DFT results

compound  functional  remark  BDE_298 [kJ mol⁻¹]
the gas-phase reaction Cd(OtBu)2 → Cd(OtBu) + OtBu  CCSD(T)//PBE0-D3(BJ)  not checked against measurements  302.5
gas-phase reaction MoF5(OtBu) → MoF5 + OtBu  ωB97M(2)//PBE0-D3(BJ)  not checked against measurements  294.4